Computed values

According to DFT-HSE06, RbAuC2 (space group P4/mmm) has a mass density of 4.707 g cm⁻³, an average distance from each atom to its closest neighbor of 1.935 angstrom, a lattice parameter along the a axis of 4.556 angstrom, a c-axis length of 5.209 angstrom and an avg. NN distance at the Au site (2 neighbors) of 1.987 angstrom.
At the DFT-r2SCAN level, InAl5PSb5 (space group P3m1) shows a mass density of 4.272 g cm⁻³, an average distance from each atom to its closest neighbor of 2.613 angstrom, a lattice parameter along the a axis of 4.332 angstrom, a c-axis length of 21.28 angstrom and an avg. NN distance at the Al site (4 neighbors) of 2.636 angstrom.